rutile GeO2 (P42/mnm), Pd on Ge's site, charge -1, spin 1/2, about C2h symmetry, nucleus: Ge with 6 O at 1.86 to 1.92 Å, 3.43 Å from the atom with the most spin, mean of 2 alike
functional: HSE06
remark: rough, as it's sensitive to the k-mesh; the isotropic part lacks core polarization
isotropic ⁷³Ge hyperfine constant: -2.23 MHz
⁷³Ge dipolar hyperfine constant T (A∥ = a$_{iso}$ + 2T): -0.12 MHz

ZnO (zinc monoxide), $\mathrm{Sn_{Zn}}$–$\mathrm{H_{i}}$ center, net spin 1 μB at charge +2 and 0 μB at charge +1
functional: DD-r2SCAN
remark: one charge is never the lowest (negative U); the pair isn't bound at some charges; such values missed their lab check
energy released on relaxing charge state +2 from the equilibrium geometry of charge state +1 to its own: 0.89 eV
electron–phonon coupling strength (Huang–Rhys factor) in charge state +2, from the geometry of charge state +1: 28
energy of the effective phonon mode at charge +2, 1D configuration coordinate for the +2/+1 transition: 28 meV
energy released on relaxing charge state +1 from the equilibrium geometry of charge state +2 to its own: 0.92 eV
electron–phonon coupling strength (Huang–Rhys factor) in charge state +1, from the geometry of charge state +2: 27
energy of the effective phonon mode at charge +1, 1D configuration coordinate for the +2/+1 transition: 30 meV

SiO$_{2}$(101) (α-cristobalite, 4.9 single silanols/nm²), reaction O-Ti(OEt)3* + H2O → O-Ti(OH)(OEt)2* + EtOH (co-reactant's ligand exchange; following O-H* + Ti(OEt)4 → O-Ti(OEt)3* + EtOH; the grafted Ti is bonded to one O of the surface), 1.63 nm² cell
functional: HSE06-D3(BJ)//r2SCAN+rVV10
remark: r2SCAN+rVV10 missed its lab check on barriers
energy barrier relative to the adsorbed reactants: 0.41 eV
transition-state energy relative to the separated reactants: -0.27 eV
ΔE‡_rev (adsorbed products → TS): 0.27 eV
overall energy barrier including desorption (largest rise from any state to a subsequent one): 0.99 eV

amorphous Si$_{3}$N$_{4}$ surface terminated with 4.3 NH$_{2}$ and 4.3 NH per nm², etch step (*N)3Si(NH2) + HF(g) + NH3(g) → (*N)3SiF + NH3(g) + NH3(g) (HF replacing NH2, with NH3 as the proton's relay), at the Si that starts bonded to N at 1.73, N at 1.73, N at 1.79 and N at 1.79 Å, whose 1.73 Å bond breaks, 1.16 nm² cell
functional: r2SCAN+rVV10
remark: one patch of a glass that a learned potential made; one site of one small amorphous model; the surface is metastable, as it has a lower form
ΔZPE (separated reactants → TS): 0.22 eV

the aqueous cleavage of the Si-N bond of SiF3-NHSi(NH2)3 (a cluster model of silicon nitride) by HF, 3 further explicit waters, etchant at 1 mol/L, associative path
functional: LC-ωPBE-D3(BJ)/SMD//B3LYP-D4
remark: this method missed its lab check
ΔG(separated reactants → reactant complex) at 25 °C: -0.1 kJ mol⁻¹
ΔG$_{TS1}$ relative to the sum of the isolated reactants (Si–F bond making, T = 25 °C): 11.1 kJ mol⁻¹
Gibbs free energy of the first intermediate (adduct) relative to the separated reactants at 25 °C: -54.0 kJ mol⁻¹
Gibbs energy at 25 °C of the second transition state, where the silicon–oxygen bond forms, referenced to infinitely separated reactants: -21.9 kJ mol⁻¹
ΔG of the second intermediate vs. separated reactants (adduct, 25 °C): -31.7 kJ mol⁻¹
TS3 Gibbs energy vs. free reactants (2 H transfers, 25 °C): -9.9 kJ mol⁻¹

amorphous Ga-Zn oxide (Ga:Zn = 5:1), O atom (neighbours Ga at 1.83 Å (which has 4 O), Ga at 1.90 Å (4 O), Zn at 1.95 Å (4 O)), defect-free, quenched sample 7, 1 eV broadening, energy scale calibrated to ZnO's measured peak
functional: LAK with a full core hole on r2SCAN geometries
remark: such values missed their lab check; a learned potential made the glass
O K-edge XANES onset energy at σ = 0.25 Mb: 532.65 eV
O K-edge absorption centroid position in the 528–548 eV window: 538.74 eV
position of the only O K-edge absorption peak: 537.7 eV

clean GaAs(111)B-2×2, neutral Be atom on Ga's site, 1.66 nm² cell
functional: rev-vdW-DF2//r2SCAN+rVV10
remark: r2SCAN+rVV10 missed its lab check
total-energy difference E$_{2nd}$ layer − E$_{6th}$ layer: 0.02 eV
segregation energy from layer 6 to layer 4, negative if favorable: 0.06 eV

HfO$_{2}$(-111) (monoclinic, hydroxylated, terminal OH 2.3/nm², bridging OH 2.3/nm²), band of the antisymmetric Hf-O stretch of O bonded to three Hf and Ti (mixed with the Hf-O stretch of O bonded to Hf and Ti; Ti-O stretch of O bonded to three Hf and Ti; one mode per cell) at the reacting site after the step O-H* + TiCl4 → O-TiCl3* + HCl, 1.3 nm² cell
functional: PBEsol
remark: such values missed their lab check in r2SCAN+rVV10; the product may have lower forms; less sure, as it couples to atoms that were held
harmonic frequency: 519 cm^-1

theta-aluminium oxide, $\mathrm{Hf_{Al}}$–$\mathrm{Hf_{Al}}$ center, charge +1, spin 1/2, on the Al site with 6 O at a mean 1.93 Å and the Al site with 6 O at a mean 1.93 Å, about Cs symmetry, nucleus: Al with 4 O at 1.74 to 1.78 Å, 3.28 Å from the atom with the most spin, mean of 2 alike
functional: PBEsol on HSE06 geometries
atomic spin population (Voronoi partitioning): 0.002 electrons

HBr adsorbed on bare Cu(110), coverage 0.93 per nm², reacted: split into Br (on Cu) and H (on Cu), 1 Br-H bond opened
functional: r2SCAN+rVV10
remark: this method missed its lab check
adsorption energy of the reacted state relative to the gas-phase molecule (negative if exothermic): -2.19 eV

Ir (Fm-3m), cleavage through a sheet of Ag on Ir sites in the (111) plane, 3.91 Ag per nm² or 1 per 4 primitive cells of the plane, neutral cell, cut between atomic planes 2.22 Å apart, with Ag in the crystal before cleaving
functional: r2SCAN
QTAIM atomic charge q(Ag): 0.24 e
closest Ag-Ir contact: 2.718 Å
length increase ΔL perpendicular to the sheet: 0.06 Å

clean (11-20) AlN, reaction N2H4(g) → N2H3* + H* (dissociative adsorption; N2H3 goes to the Al atom and H to the N atom) at two bonded surface atoms (bare Al and bare N), 1.07 nm² cell
functional: rev-vdW-DF2//r2SCAN+rVV10
remark: not checked against measurements
reactant E$_{ad}$ (negative for exothermic adsorption): -2.42 eV
E(product) − E(separated reactants): -1.89 eV
ΔE$_{r}$ (separated reactants → product) at the best site found: -2.37 eV

the reaction MoCp(CO)* → Mo(CO)* + (Cp)* on Mo(111)
functional: harmonic transition-state theory on rev-vdW-DF2
remark: this method missed its lab check on barriers; an adsorbate's ring lies on the surface, and has nearly left its metal
log10(k$_{f}$/s⁻¹) at 200 °C: 5.7
log10(k$_{f}$/s⁻¹) at 300 °C: 7.0
log10(k$_{f}$/s⁻¹) at 400 °C: 7.8

beta-carborundum, $\mathrm{Al_{Si}}$–$\mathrm{P_{Si}}$ center, in its lowest form at each charge
functional: DD-r2SCAN
remark: not checked against measurements
lowest eigenvalue of the elastic dipole tensor in charge state 0 (positive for lattice expansion): 0.8 eV
median of the three elastic dipole tensor eigenvalues for the defect with charge 0 (positive when the crystal tends to expand): 1.3 eV
highest principal component of the elastic dipole tensor, P$_{max}$ (charge state 0, positive for expansion of the host): 1.9 eV

non-crystalline Ga-Zn oxide of metal composition Ga:Zn = 1:1, Ga atom (bonded to 4 O and 1 H; to 5 O without the defect; 2.06 Å from the defect) at an O vacancy holding one H (charge +1; as H on metal; the missing O was bonded to 1 Ga and 3 Zn; nearest metals Zn at 1.7 Å, Zn at 2.0 Å, Ga at 2.1 Å, Zn at 2.9 Å and Ga at 3.4 Å)
functional: r2SCAN
remark: not checked against measurements; a learned potential made the glass; without the cell's charged background, about 0.2 eV higher per unit of positive charge; with the core hole its sign may differ
ΔE$_{B}$(Ga 1s, initial state) with respect to the pristine-film Ga average: 0.14 eV
initial-state ΔBE(Ga 1s) vs. the same atom without the defect: 0.60 eV

the reaction CH3Br* → CH3* + Br* on Mo/Si-terminated tetragonal MoSi2(110)
functional: optB88-vdW//rev-vdW-DF2
remark: the same calculation in rev-vdW-DF2 missed its lab check
intrinsic activation energy of the surface step, from the adsorbed reactant: 0.75 eV
E$_{TS}$ relative to the gas-phase reactant: -0.11 eV

a shorted capacitor of wurtzite Al0.67Sc0.33N (0001) between Ru(0001) electrodes, 8 cation planes thick, ordered alloy with zigzag chains of the rarer cation, hcp Ru strained to fit the film, abrupt single-domain model, polarized from bottom to top, with one N moved from the film's outermost layer into the electrode at the top interface, one per 83 Å², neutral cell, planes counted from the interface that the polarization points away from
functional: r2SCAN+rVV10
remark: not checked against measurements
layer-averaged cation Bader charge (cation layer 7): 2.22 e
layer-averaged cation Bader charge (cation layer 8): 2.06 e

Sc diffusion along the Σ11 (113)[1-10] symmetric tilt grain boundary in fcc Rh
functional: r2SCAN
remark: this method missed its lab check
solute segregation energy from the preferred site in bulk rhodium (negative for binding): -0.24 eV

bare NiSi(010), in the setting Pnma, whose b is the shortest axis, Si atom (bonded to 2 H, and to 2 Ni and Si of the surface) of intact adsorbed SiH2, coverage 0.89 per nm²
functional: RPBE ΔSCF on r2SCAN+rVV10 geometries
remark: not checked against measurements; the thin slab distorts; the surface is metastable, as it has a lower form; at best metastable, as a reacted form is lower; a bond of the surface opens
shift in Si 2p3/2 core ionisation energy (binding energy plus adsorbate-free surface work function) relative to silicon attached to 2 H in SiH$_{2}$ gas: -4.40 eV

non-crystalline Ga-Zn oxide of metal composition Ga:Zn = 2:1, O atom (bonded to 2 Ga and 1 Zn; 3.93 Å from the defect) at interstitial H (charge -1; as H on metal; nearest metals Zn at 1.6 Å, Ga at 1.8 Å, Ga at 2.9 Å, Zn at 3.1 Å and Zn at 3.2 Å)
functional: r2SCAN
remark: such values missed their lab check; a learned potential made the glass; usually not the lowest form at this charge
C_Q (e²qQ/h) of ¹⁷O: 5.60 MHz
asymmetry parameter η of the electric field gradient tensor: 0.24

AlCpI2 adsorbed on Al-terminated D023-ZrAl3(110)
functional: detailed balance with unit sticking on RPBE//rev-vdW-DF2
remark: the same calculation in rev-vdW-DF2 missed its lab check on binding energies; some starts fell apart, so it may be short-lived
lg(k$_{des}$/s⁻¹) at T = 200 °C: 6.8
lg(k$_{des}$/s⁻¹) at T = 300 °C: 8.6
lg(k$_{des}$/s⁻¹) at T = 400 °C: 9.9

SiH2Cl2 adsorbed on Ru/Si-terminated CsCl-type RuSi(110) precovered with 2.1 tmm per nm², 0.97 nm² cell, tmm: trimethylenemethane
functional: RPBE//rev-vdW-DF2
remark: the same calculation in rev-vdW-DF2 missed its lab check on clean surfaces; the surface itself rearranges; the layer rearranges into a higher form than its reference, and a lower one may exist; an adsorbed state may be short-lived; it may split as it lands
E$_{ad}$ (negative = bound): 0.01 eV
ΔE$_{ads}$ relative to the clean surface (positive = weaker adsorption): 0.79 eV

gaseous SiH2(OMe2), name: (dimethyl ether)dihydridosilicon
functional: binary-encounter-Bethe (BEB) theory on G0W0 levels//ωB97X-D3(BJ)
remark: not checked against measurements
electron ionization (EI) cross-section peak energy: 66 eV

amorphous C$_{96}$H$_{54}$ (a-C:H, [H] = 36 at.%), reaction C=C + HBr → C(Br)-CH of one molecule with one C=C bond, at one 1.32 Å bond picked as typical, with the attacked C bonded to 3 C, and the double bond's other C to 3 C at angles of 116° and 126° to the bond, before the molecule comes
functional: r2SCAN+rVV10
remark: the glass is a bond-switching model
Bader charge on C at the site of attack: 0.12 e
q$_{Bader}$ of the double bond's other C: -0.22 e